Computed values

We ran r2SCAN+rVV10 on C28H20Cl8N4O10 [P-1] and found that its nearest-neighbour C–H distance is 1.08 angstrom, its nearest-neighbour O–N distance is 1.22 angstrom, its smallest carbon–carbon separation d_min is 1.38 angstrom, its nearest-neighbour C–O distance is 1.43 angstrom and its nearest-neighbour C–Cl distance is 1.71 angstrom.